At the r2SCAN+D3(BJ)-ATM level, Mg4InGaAs2N8 (Pm) (remark: doubtful: it includes the strain energy of another functional's geometry) shows a formation energy of -0.6 eV/atom. At the r2SCAN level, Mn3CoSn8 (P422) shows a formation energy of 0.0 eV/atom.